formula, case, functional, remark, result
"Si(100)-(2×1), with one H on each dimer atom", "reaction Si-H* + PCl3 → Si-PCl2* + HCl (ligand exchange on a hydrogen-ended surface), 1.18 nm² cell", HSE06-D3(BJ)//r²SCAN+rVV10, not checked against measurements; a lower path may exist, "activation barrier (from the adsorbed state) 1.97 eV; transition-state energy (relative to the separated reactants) 1.53 eV; reverse barrier (from the adsorbed products) 2.06 eV; overall barrier (largest rise from any state to a later one, desorption included) 1.97 eV"
hydroxylated rutile-phase SnO₂(110) bearing 4.7 terminal and 4.7 bridging OH groups per nm², "reaction O-SnBr3* + H2O → O-SnBr2(OH)* + HBr (co-reactant's ligand exchange; following O-H* + SnBr4 → O-SnBr3* + HBr; the grafted Sn is bonded to one O and one OH of the surface), 1.29 nm² simulation cell", RPBE//r²SCAN+rVV10, r2SCAN+rVV10 missed its lab check on barriers; sensitive to the slab's thickness, "activation barrier (from the adsorbed state) 0.88 eV; transition-state energy (relative to the separated reactants) 0.70 eV; reverse barrier (from the adsorbed products) 0.20 eV; overall barrier (largest rise from any state to a later one, desorption included) 0.88 eV"
amorphous Si₃N₄ with NH₂ and NH surface densities of 4.3 and 4.3 nm⁻², "etch step (*N)3Si(NH2) + HF(g) + NH3(g) → (*N)3SiF + NH3(g) + NH3(g) (HF replacing NH2, with NH3 as the proton's relay), Si site, reactant r(Si-N) = 1.73, 1.73, 1.79, 1.79 Å, rupture of the 1.73 Å bond, A_cell = 1.16 nm²", RPBE//r²SCAN+rVV10, "r2SCAN+rVV10 missed its lab check on barriers; a proton is already shared or passed in the adsorbed state; its edge-sharing tetrahedra may be unusually reactive; one patch of a glass that a learned potential made; one site of one small amorphous model; the surface is metastable, as it has a lower form", "activation barrier (from the start of the path) 1.07 eV; overall barrier (largest rise from any state to a later one, desorption included) 1.07 eV"
H-terminated Ge(110) (one H per surface Ge atom), "etch step (*Ge)(*GeH)2Ge• + C2F6(g) → (*Ge)(*GeH)2GeF + CF3(CF2)(g) (the dangling bond taking F from C2F6), lateral cell size: 1.36 nm²", HSE06-D3(BJ)//r²SCAN+rVV10, this method missed its lab check on barriers; semilocal DFT tends to lower or remove radicals' barriers, "activation barrier (from the adsorbed state) 1.53 eV; transition-state energy (relative to the separated reactants) 1.36 eV; reverse barrier (from the adsorbed products) 1.05 eV; overall barrier (largest rise from any state to a later one, desorption included) 1.53 eV"
hydroxyl-terminated hexagonal La₂O₃(0001) with a surface OH density of 10.0 nm⁻², "reaction O-H* + Si2Cl6 → O-Si(SiCl3)Cl2* + HCl (first ligand exchange; SiCl3 = trichlorosilyl), 1.20 nm² simulation cell", r²SCAN+rVV10, this method missed its lab check on barriers; a higher saddle may lie on the way; a lower path may exist; the products lie above the transition state; the saddle covers only part of the step; the saddle may be that of another motion, activation barrier (from an intermediate) 0.06 eV; transition-state energy (relative to the separated reactants) -2.59 eV
"hydroxylated α-Al2O3(0001), with 5.1 terminal OH and 5.1 bridging OH per nm²", "etch step *Al + *OH + HBr(g) → *Al-Br + H2O(g) (HBr turning OH into H2O), 1.37 nm² cell", r²SCAN+rVV10, not checked against measurements; a barrierless path may exist; a higher saddle may lie on the way; other bonds change too; the saddle covers only a later part of the step, activation barrier (from the start of the path) 0.10 eV; transition-state energy (relative to the separated reactants) -0.88 eV
"hydroxylated monoclinic-phase ZrO₂(1̄11) slab with 2.3 on-top OH, 2.3 bridging OH and 2.3 H₂O per nm²", "reaction O-H* + InMe3 → O-InMe2* + CH4 (first ligand exchange), 1.33 nm² simulation cell", ωB97M-V//r²SCAN+rVV10, r2SCAN+rVV10 missed its lab check on barriers; other bonds change too, "activation barrier (from the adsorbed state) 0.77 eV; overall barrier (largest rise from any state to a later one, desorption included) 0.77 eV"
H-passivated InN(0001), "reaction AlCl3(g) + H* → AlCl2* + HCl(g) (exchange with a surface group; the molecule's Cl atom bonds to the surface group's H atom, and the rest of the molecule stays on the surface) at a surface In atom, θ_H = 0.75 ML, cell area 1.30 nm²", rev-vdW-DF2//r²SCAN+rVV10, not checked against measurements, activation barrier (from the adsorbed state) 1.59 eV; transition-state energy (relative to the separated reactants) 0.11 eV; reverse barrier (from the adsorbed products) 0.51 eV
"rutile TiO₂(110), clean surface", "reaction NH3 → NH2* + H* (dissociative adsorption), 1.15 nm² simulation cell", r²SCAN+rVV10, this method missed its lab check on barriers; sensitive to the slab's thickness, activation barrier (from the adsorbed state) 0.77 eV; transition-state energy (relative to the separated reactants) -0.64 eV; reverse barrier 0.03 eV
amorphous sp²-BN, "reaction B-N + HCl → B-Cl + H-N of one molecule with one B-N bond, one bond chosen for a low-lying TS, d(B–N) = 1.44 Å, ∠B–N–B = 106° and 112° from this bond, 3 N on the attacked B, 3 B on the leaving N", r²SCAN+rVV10, "barely checked against measurements; the glass is a bond-switching model; probably about 0.2 eV too low, to judge by coupled cluster on molecules; the highest of 2 saddles; next to no barrier is left with zero-point energy", activation barrier (from the molecule's lowest state beside the bond) 0.02 eV
clean GaAs(110), "reaction AsH3(g) → AsH2* + H* (dissociative adsorption; AsH2 goes to the Ga atom and H to the As atom) at two top atoms that face each other across a trough (bare Ga and bare As), 1.35 nm² cell", HSE06-D3(BJ)//r²SCAN+rVV10, r2SCAN+rVV10 missed its lab check on barriers, activation barrier (from the adsorbed state) 0.46 eV; transition-state energy (relative to the separated reactants) -0.38 eV; reverse barrier 0.24 eV
"hydroxylated bixbyite In₂O₃(111), OH_br density = 3.4 nm⁻² (br = bridging)", "reaction O-H* + SiH2(NEt2)2 → O-SiH2(NEt2)* + HNEt2 (first ligand exchange), 1.78 nm² simulation cell", r²SCAN+rVV10, this method missed its lab check on barriers; no saddle was found; the barrier from the intact adsorbed state is unknown, "activation barrier (from the start of the path) 0.00 eV; overall barrier (largest rise from any state to a later one, desorption included) 0.26 eV"
HfF₄(100) + 1 HfF₄ unit, "ligand transfer F* + Sn(acac)2 → acac* + SnF(acac), which hands acac to the added Hf atom (originally bonded to 6 F), in-plane supercell area: 1.52 nm2", rev-vdW-DF2//r²SCAN+rVV10, r2SCAN+rVV10 missed its lab check on barriers; a lower path may exist, activation barrier (from the adsorbed state) 0.07 eV; transition-state energy (relative to the separated reactants) -1.36 eV; reverse barrier (from the adsorbed products) 0.83 eV
amorphous AlOF, "ligand transfer F* + HI → I* + HF, which hands I to a top Al atom (originally bonded to 4 F and 2 O), 1.39 nm² cell", rev-vdW-DF2//r²SCAN+rVV10, r2SCAN+rVV10 missed its lab check on barriers; a higher saddle may lie on the way; a lower path may exist; one site of one small amorphous model; the barrier may be largely the molecule's release from another site; the starting site has a lower form, "activation barrier (from the adsorbed state) 1.01 eV; transition-state energy (relative to the separated reactants) 0.42 eV; reverse barrier (from the adsorbed products) 0.00 eV; overall barrier (largest rise from any state to a later one, desorption included) 1.10 eV"
Na₂Si₂O₅ glass, "reaction Si-O + HF → Si-F + H-O of one molecule with one Si-O bond, one representative site, d(Si–O) = 1.64 Å, ∠Si–O–Si = 130°, attacked Si bound to 4 O, leaving O to 2 Si", PBE0-D3(BJ) on r²SCAN+rVV10 geometries, "barely checked against measurements; a learned potential made the glass; other bonds change too; probably about 0.2 eV too low, to judge by coupled cluster on molecules; the search is unsure in glasses with a metal; the highest of 2 saddles; includes the molecule's move from another atom, where it may react more easily", activation barrier (from the molecule's lowest state beside the bond) 1.87 eV
GaF₃(011̄2) + 1 GaF₃ unit, "ligand transfer F* + SiCl2(CH3)2 → Cl* + SiFCl(CH3)2, which hands Cl to the added Ga atom (originally bonded to 6 F), in-plane supercell area: 2.01 nm2", RPBE//r²SCAN+rVV10, "r2SCAN+rVV10 missed its lab check on barriers; a bond has opened before the start, over an unknown barrier; a higher saddle may lie on the way; the barrier may be largely the molecule's release from another site", activation barrier (from the adsorbed state) 1.08 eV; transition-state energy (relative to the separated reactants) 1.38 eV; reverse barrier (from the adsorbed products) 0.58 eV